{"formula": "VRuNi", "sg": "P-6m2", "xc": "DFT (r2SCAN)", "calculated band gap E_g [eV]": 0.00}
{"formula": "TiW2Si2C5", "sg": "#160", "case": "uniaxial strain ∥ [0001]: +1%", "xc": "hybrid DFT (HSE06)", "calculated band gap E_g [eV]": 0.00}
{"formula": "LuOF", "sg": "#62", "case": "fixed ScOF cell", "xc": "B1WC", "calculated band gap E_g [eV]": 7.34}
{"formula": "TiAl4", "sg": "I4/m", "xc": "DFT (LDA)", "calculated band gap E_g [eV]": 0.00}
{"formula": "Al2ZnHf", "sg": "#139", "xc": "hybrid DFT (HSE06)", "calculated band gap E_g [eV]": 0.00}
{"formula": "In2Ag2SeS3", "sg": "#5", "case": "+1.5% isotropic strain within the (001) plane", "xc": "evGW0@r²SCAN", "calculated band gap E_g [eV]": 1.15}
{"formula": "Zn4BeSe3Te2", "sg": "#44", "case": "-1.5% strain along the [010] axis, no transverse cell relaxation", "xc": "DFT-PBEsol", "calculated band gap E_g [eV]": 1.31}
{"formula": "Al2PSb", "sg": "#160", "case": "-3% isotropic strain within the (10-10) plane", "xc": "CAM-B3LYP", "calculated band gap E_g [eV]": 3.45}